Simulation summary

Within one-shot HSE06 on r2SCAN+rVV10 orbitals and geometries, a free-standing (011) film of 8 cation layers cut from polar orthorhombic (Pca21) ZrO2 (polar axis c, at -1.5% biaxial strain, with 1 × (OH⁻ added on the positive face and H⁺ added on the negative face) per 37 Å² cell) (remark: not checked against measurements; sensitive to the arrangement of H; the k-mesh can miss a band edge) is found to have an electron affinity χ of the positively poled surface, referenced to the bulk conduction band minimum of 2.27 eV and an E<sub>ea</sub> relative to the bulk conduction-band edge (negatively polarised face) of 1.39 eV.

a freestanding Hf<sub>0.5</sub>Zr<sub>0.5</sub>O<sub>2</sub> membrane with (101) faces and 5 cation layers, derived from the tetragonal P42/nmc polymorph (indexing cell: 3.6 × 3.6 × 5.2 Å, cation order: alternating Hf/Zr planes, H<sub>2</sub>O coverage: 3 per 45 Å² cell on each face) was studied in one-shot HSE06 on r2SCAN+rVV10 orbitals and geometries (remark: not checked against measurements; it may have no barrier to the lower form; sensitive to the arrangement of H; only metastable; the k-mesh can miss a band edge), where its E<sub>EA</sub> from the bulk CB edge on the high-vacuum-level side of the film equals 1.18 eV and its electron affinity χ of the lower-E<sub>vac</sub> face, referenced to the bulk conduction band minimum equals 0.89 eV.

Within one-shot HSE06 on r2SCAN+rVV10 orbitals and geometries, a substrate-free HfO<sub>2</sub> film 7 cation layers thick, cut parallel to the (011) plane of the monoclinic P21/c crystal (adsorbate-free) (remark: not checked against measurements; the k-mesh can miss a band edge) is found to have an E<sub>EA</sub> from the bulk CB edge on the high-vacuum-level side of the film of 1.84 eV and an electron affinity χ of the lower-E<sub>vac</sub> face, referenced to the bulk conduction band minimum of 1.35 eV.